First-principles data

When SiGe3N4O2 (P1, no. 1) is calculated with GGA-PBEsol, the energy of formation is -0.9 eV/atom.
When HfCo3 (Pm-3m) is calculated with GGA-PBEsol, the bulk modulus is 200 GPa.
When Al2Sn2Si2O11 (P-1, no. 2) is calculated with SCAN+rVV10, the mean electron mass is 0.50 m_e.
We ran SevenNet-l3i5 (machine-learned potential) on IrNi5 (Cmmm, no. 65) (-0.75% (010) biaxial strain) and found that its volume is 11 Å³/atom.
We ran MACE-MPA-0+D3(BJ) (machine-learned potential) on Cs2PbZn2O4 (C2/m, no. 12) and found that its volume is 20 Å³/atom.
When Al3Ga5C2O8 (P1, no. 1) is calculated with SevenNet-0+D3(BJ) (machine-learned potential), the volume is 13 Å³/atom.
We ran r²SCAN on Sr2CdAsSb (Cmc21, no. 36) (+1% (010) biaxial strain) (remark: without LO-TO splitting) and found that its top optical phonon is 163 cm-1.
When Y2Pt3Cu (R-3m, no. 166) is calculated with GGA-PBEsol, the bulk modulus is 164 GPa.